compound & symmetry & system & functional & remark & result \\
\hline
BaTl2 & P63/mmc, hexagonal & (10-13)-oriented surface & r2SCAN+rVV10 & - & specific surface energy 0.69 J/m^2 \\
MgZrO3 & R-3, rhombohedral & - & r²SCAN & - & calculated energy band gap 5.10 eV \\
MgHg4Te5 & I-4m2, tetragonal & - & r2SCAN+rVV10 & - & calculated direct band gap 0.10 eV \\
wurtzite-stannite Cu2ZnGeS4 & Pmn21 & - & r²SCAN & - & total magnetic moment per atom 0.00 μ_B/atom \\
YCuW2O8 & P2/c, monoclinic & - & r2SCAN+rVV10 & - & formation energy from the elements -2.50 eV atom⁻¹ \\
BiTa7O19 & P-6c2, hexagonal & (0001)-oriented surface & r²SCAN & - & specific surface energy 1.56 J/m^2 \\
YTiPd & P4/nmm & - & r2SCAN, with independent particles & - & imaginary refractive index k of the film at 365 nm 2.10; film n at 365 nm 2.19 \\
Rb3TbI6 & C2, monoclinic & - & r2SCAN+rVV10 & 4f moments left out & total magnetic moment per atom 0.00 μ_B/atom \\
Co3Ni & P63/mmc, hexagonal & - & r²SCAN & - & incompressibility 228 GPa \\
TiVC2 & R-3m, rhombohedral & - & r²SCAN & - & mean imaginary relative permittivity ε″ due to interband transitions in the 800–2500 nm range 18.9; volume-normalized absorption cross-section of a small spherical particle in water, averaged over λ = 700–1350 nm 7.3 μm² per μm³; volume-normalized absorption cross-section of a small spherical particle in water, averaged over λ = 400–700 nm 9.5 μm² per μm³ \\
Cu2Ga2Te3S & C2 & - & HSE06 & - & calculated direct band gap 1.42 eV \\
double perovskite La2MgGeO6 & - & - & HSE06 & - & total magnetic moment per atom 0.00 μ_B/atom \\
MgZr2O5 & Cmcm, orthorhombic & - & Boltzmann equation in r2SCAN & - & relative coherence contribution to the lattice thermal conductivity at 300 K (BTE, r2SCAN) 4.74 %; highest-to-lowest directional ratio of lattice thermal conductivity κl at 300 K obtained by solving the BTE with r2SCAN force constants 1.27; 300 K lattice thermal conductivity (LTC) in the lowest-κ direction from r2SCAN Boltzmann transport calculations 8.12 W m⁻¹ K⁻¹; mode-averaged phonon linewidth normalized by frequency at 300 K with the r2SCAN meta-GGA 2.6 %; isotropic average of the lattice thermal conductivity tensor at 300 K (Boltzmann transport, r2SCAN meta-GGA) 9.52 W m⁻¹ K⁻¹ \\
YAsTe & Pnma, orthorhombic & - & HSE06 & - & calculated energy band gap 0.57 eV \\
Ba2MnSi2O7 & P-421m, tetragonal & - & r2SCAN+U & - & formation energy from the elements -3.13 eV atom⁻¹ \\
Sr2La2O5 & C2/c & temperature: 300 & Boltzmann equation in r2SCAN & - & isotropic average of the lattice thermal conductivity tensor at 300 K (Boltzmann transport, r2SCAN meta-GGA) 3.03 W m⁻¹ K⁻¹; 300 K lattice thermal conductivity (LTC) in the lowest-κ direction from r2SCAN Boltzmann transport calculations 1.85 W m⁻¹ K⁻¹; highest-to-lowest directional ratio of lattice thermal conductivity κl at 300 K obtained by solving the BTE with r2SCAN force constants 2.58; mean ratio of phonon line width to phonon frequency at 300 K (DFT-BTE, r2SCAN) 4.11 %; relative coherence contribution to the lattice thermal conductivity at 300 K (BTE, r2SCAN) 14.60 % \\